Task: estimate the r2SCAN+rVV10 result for the reaction Hf(NMe2)4 → HfC8H24N4(H)* (in which the surface's O-H bond parts, with what it took from the surface in brackets; Hf(NMe2)4 = tetrakis(dimethylamido)hafnium) at a full inhibitor layer of butanoic acid (bound by nPrCOOH + OH* → C4H7O2* + H2O; 5.0 per nm²), less one molecule per cell, on amorphous HfO2 with 6.7 OH per nm² (1.19 nm² cell) (remark: one patch of a glass that a learned potential made).
Answer: d$_{TS}$(N–H), reacting atoms 1.21 Å and d$_{TS}$(O–H), reacting atoms 1.33 Å